- single-layer CuYP2Se6 with the CuInP2S6 structure, uniform polarization reversal at fixed lattice: DFT-LDA (remark: not checked against measurements) polarization switching barrier 9.7 meV per 10-atom cell